Computed values

TASK gives a Si vacancy defect near the (111) Si/Si₃N₄ interface (0.7 Å inside Si, measured from interface 1, 1 N + 3 Si bonded) (remark: one site in one model; a nearby site is lower; a lower state of another sort isn't counted; the same calculation in HSE06 missed its lab check) an effective Hubbard correlation energy U of the defect at charge -1 of 0.53 eV.